Formula & Space group & System & Functional & Remark & Result \\
\hline
reaction Ni(iPr-amd)2* → Ni(iPr-amd)* + iPr-amd* on Ni/Si-terminated NiSi(010) (axes b < a < c) & - & iPr-amd: N,N'-diisopropylacetamidinate & r²SCAN+rVV10//rev-vdW-DF2 & the same calculation in rev-vdW-DF2 missed its lab check & E$_{TS}$ − E(gas-phase reactant) -3.77 eV \\
a shorted capacitor of wurtzite AlN (0001) between Ti-ended TiN(111) electrodes & - & 8 cation planes thick, rock-salt TiN strained to fit the film, abrupt single-domain model, with 1 N added for each outermost cation at its top interface, polarized away from the top interface, at the interface that the polarization points away from & r²SCAN+rVV10 & not checked against measurements; an electrode reconstructed & areal density of N(film)–Ti(electrode) contacts 44.0 per nm²; minimum d(N–Ti) across the interface (film N, electrode Ti) 1.87 Å; mean separation of film N and electrode Ti atoms in contact across the interface 1.89 Å; areal density of Al(film)–Ti(electrode) contacts 24.0 per nm²; minimum d(Al–Ti) across the interface (film Al, electrode Ti) 3.13 Å; mean separation of film Al and electrode Ti atoms in contact across the interface 3.13 Å \\
amorphous GeSe & - & reaction Ge-Se + HF → Ge-F + H-Se of one molecule with one Ge-Se bond, at one 2.37 Å bond picked for a low transition state, with the attacked Ge bonded to 2 Se and 2 Ge, and the leaving Se to 2 Ge at an angle of 113° to the bond, in the product & r²SCAN+rVV10 & a learned potential made the glass; the attacked bond doesn't fully break & Ge–Se distance (attacked atom to leaving atom) 2.51 Å; separation between the Ge under attack and the incoming molecule's F 1.91 Å; distance between the F of the molecule and the transferred H 2.68 Å; Se(leaving)–H(transferred) distance 1.48 Å \\
amorphous multicomponent oxide with In, Ga and Zn cations in a mole ratio of 1:3:6 & - & O atom (bonded to 1 Ga and 3 Zn; 2.96 Å from the defect) at interstitial H (charge -1; as H on metal; nearest metals Zn at 1.6 Å, Zn at 1.7 Å, Zn at 2.8 Å, Zn at 2.8 Å and Ga at 2.9 Å) & HSE06 on r²SCAN geometries & such values missed their lab check; a learned potential made the glass; usually not the lowest form at this charge; includes a lasting rearrangement of the glass & nuclear quadrupole coupling constant C_Q of ¹⁷O -1.87 MHz \\
reaction of adsorbed CH$_3$CH$_2$OH with adsorbed O to give adsorbed CH$_3$CH$_2$O and adsorbed OH on Ru(0001) pre-covered with 9.8 O atoms per nm² & - & A = 1.02 nm² & rev-vdW-DF2 & this method missed its lab check on clean surfaces' barriers & E$_a$,rev (from separately adsorbed products) 0.14 eV; transition-state energy relative to that on the clean surface, both referenced to the gas phase 0.49 eV \\
ZrC & Fm-3m & in shear on (001) along [110], other stresses relaxed & r²SCAN & - & d$_{min}$(Zr–C) at peak stress (neighbor pairs of the unstrained lattice) 2.33 Å; length of the longest original Zr–C bond at the stress maximum 2.48 Å \\
fluorinated wurtzite ZnO(10-10), with 11.9 F per nm² & - & surface O atom (bonded to O and 2 Zn; 2.2 Å below the adsorbate-free surface's top heavy atom; one of 2 alike) beside reacted F2 (split into 2 × F (on Zn)), coverage 0.75 per nm² & PBEsol ΔSCF on r²SCAN+rVV10 geometries & its lab check passed, but had no case like this; the surface is metastable, as it has a lower form; other products may be lower; less sure, as electrons probably drifted into a level that the hole pulls down & O 1s core ionization energy (relative to the vacuum level of the surface with no adsorbate, calibrated using one experimental peak) 538.56 eV; O 1s binding energy shift relative to the substrate peak 1.37 eV \\
ferroelectric LiTaO3 & R3c & Er on Ta's site, with the pure elements as reservoirs & r²SCAN with HSE06 band edges & the guest's 4f shell is frozen; not checked against measurements & defect formation energy at mid-gap 1.62 eV; equilibrium charge state for a mid-gap Fermi level -2 e \\